Computed values

alpha-SnS; HSE06 hybrid DFT; theoretical minimum direct band gap 1.48 eV [experimental value: smallest direct gap = 1.3 eV (orthorhombic, approximate)]